Computed values

DFT (r2SCAN) predicts that a-ZrO₂ with a largely disordered Sc₃Os overlayer, with 4.5 interfacial O atoms per nm² (remark: a learned potential made the glass; this method failed its lab check) has an effective work function of the metal on the dielectric of 3.436 eV.
DFT (r2SCAN) predicts that a-HfO₂ with a Ba₃Tl overlayer (remark: a learned potential made the glass; this method failed a lab check: effective work function on HfO₂) has an effective work function of the metal on the dielectric of 3.298 eV.